When holes in Na$_{2}$OsO$_{4}$ (P-62m) is calculated with r²SCAN + SOC (remark: The undoped crystal's own electrons and holes change the coefficient by 10 μV/K or more up to 10¹⁹ per cm³ at 600 K and up to 10²⁰ at 900 K, and the second set's often at heavier doping and lower temperature too. Those values hang on the gap, and on giving electrons and holes the same relaxation time. r2SCAN usually makes a gap too narrow. HSE06 gives these bands a gap of 1.79 eV), the Seebeck coefficient S at T = 300 K and doping concentration 1e+18 cm⁻³ is 728 μV K⁻¹, the Seebeck coefficient S at T = 300 K and doping concentration 1e+19 cm⁻³ is 530 μV K⁻¹, the Seebeck coefficient S at T = 300 K and doping concentration 1e+20 cm⁻³ is 334 μV K⁻¹ and the Seebeck coefficient S at T = 300 K and doping concentration 1e+21 cm⁻³ is 149 μV K⁻¹. When In$_{2}$Te$_{2}$Se (I4$_{1}$md) is calculated with DFT (r2SCAN), the refractive index for light polarized perpendicular to the c axis is 2.484 and the n$_{c}$ is 2.388. When electrons in Sr$_{2}$HfS$_{4}$ (Pbam) is calculated with r²SCAN + SOC, the Seebeck coefficient S at T = 600 K and doping concentration 1e+18 cm⁻³ is -604 μV K⁻¹, the Seebeck coefficient S at T = 600 K and doping concentration 1e+19 cm⁻³ is -407 μV K⁻¹, the Seebeck coefficient S at T = 600 K and doping concentration 1e+20 cm⁻³ is -222 μV K⁻¹ and the Seebeck coefficient S at T = 600 K and doping concentration 1e+21 cm⁻³ is -74 μV K⁻¹. We ran r²SCAN + SOC on holes in TlSmSe$_{2}$ (R-3m) and found that its Seebeck coefficient S at T = 900 K and doping concentration 1e+18 cm⁻³ is 485 μV K⁻¹, its Seebeck coefficient S at T = 900 K and doping concentration 1e+19 cm⁻³ is 291 μV K⁻¹ and its Seebeck coefficient S at T = 900 K and doping concentration 1e+20 cm⁻³ is 127 μV K⁻¹. When electrons in ZrSnO$_{4}$ (I4$_{1}$/a) is calculated with r²SCAN + SOC, the Seebeck coefficient S at T = 600 K and doping concentration 1e+18 cm⁻³ is -501 μV K⁻¹, the Seebeck coefficient S at T = 600 K and doping concentration 1e+19 cm⁻³ is -306 μV K⁻¹, the Seebeck coefficient S at T = 600 K and doping concentration 1e+20 cm⁻³ is -133 μV K⁻¹ and the Seebeck coefficient S at T = 600 K and doping concentration 1e+21 cm⁻³ is -76 μV K⁻¹. When YbBi$_{2}$O$_{4}$Br (P4/mmm) (at 600 K) is calculated with DFT (r2SCAN), the median speed of heat-carrying phonons along the lowest-κ direction is 1.5 km s⁻¹ and the τ$_{median}$ of heat carriers along the axis of smallest κ is 19 ps. We ran DFT (r2SCAN) on CaAl$_{2}$SiO$_{6}$ (Cc) (at 600 K) and found that its frequency at 50% cumulative lattice thermal conductivity is 94 cm⁻¹ and its frequency at 90% cumulative lattice thermal conductivity is 338 cm⁻¹. When holes in AgIn$_{5}$Te$_{8}$ (P-42m) is calculated with r²SCAN + SOC (remark: The undoped crystal's own electrons and holes change the coefficient by 10 μV/K or more up to 10¹⁸ per cm³ at 600 K and up to 10¹⁹ at 900 K, and the second set's often at heavier doping and lower temperature too. Those values, of which some even have their sign reversed, hang on the gap, and on giving electrons and holes the same relaxation time. r2SCAN usually makes a gap too narrow. HSE06 gives these bands a gap of 0.90 eV), the maximum power factor per unit relaxation time (PF/τ) at 300 K is 20 ×10¹⁰ W/(m K² s), the maximum power factor per unit relaxation time (PF/τ) at 600 K is 33 ×10¹⁰ W/(m K² s) and the maximum power factor per unit relaxation time (PF/τ) at 900 K is 39 ×10¹⁰ W/(m K² s).